Simulation summary

1. NiAs-type BiRh (10-10) surface (P63/mmc), slab thickness = 3.6 Å: DFT (PBE) D(E) averaged from about 0.2 eV below to about 0.2 eV above EF 1.500 states/eV per atom
2. CMo (110) surface (F-43m), slab thickness = 11.5 Å: DFT (PBEsol) D(E) averaged from about 0.2 eV below to about 0.2 eV above EF 0.544 states/eV per atom
3. In2Ni3Sb2 (001) surface (C2/m), slab thickness = 10.3 Å: DFT (PBE) D(E) averaged from about 0.2 eV below to about 0.2 eV above EF 0.643 states/eV per atom
4. rock-salt LuSe (Fm-3m): PBE+D3 D(E) averaged from about 0.2 eV below to about 0.2 eV above EF 0.470 states/eV per atom, Fermi-surface average of vF 8.700 10⁵ m/s
5. Al2NbRu4Ti (10-10) surface (R-3m), slab thickness = 5.0 Å: r2SCAN meta-GGA D(E) averaged from about 0.2 eV below to about 0.2 eV above EF 0.691 states/eV per atom
6. Al2CuIr (110) surface (Cmme), slab thickness = 6.5 Å: PBE+rVV10L D(E) averaged from about 0.2 eV below to about 0.2 eV above EF 0.500 states/eV per atom
7. HfTi3 (Imm2), (100) surface, 7.5 Å film: DFT (PBE) D(E) averaged from about 0.2 eV below to about 0.2 eV above EF 1.108 states/eV per atom
8. orthorhombic PtSi: DFT (PBE) D(E) averaged from about 0.2 eV below to about 0.2 eV above EF 0.234 states/eV per atom
9. Pt (001) surface, slab thickness = 11.9 Å: PBE+rVV10L (remark: doubtful) D(E) averaged from about 0.2 eV below to about 0.2 eV above EF 1.945 states/eV per atom
10. AlCo (010) surface (C2/m), slab thickness = 3.9 Å: DFT (PBE) D(E) averaged from about 0.2 eV below to about 0.2 eV above EF 0.978 states/eV per atom, spin polarization around the Fermi energy -36.74 %, maximum spin magnetic moment on a single atom 1.289 μB
11. NbS4W (Cm): optB88-vdW D(E) averaged from about 0.2 eV below to about 0.2 eV above EF 0.448 states/eV per atom
12. B2NbSc (100) surface (Pmn21), slab thickness = 7.9 Å: DFT (PBE) D(E) averaged from about 0.2 eV below to about 0.2 eV above EF 0.451 states/eV per atom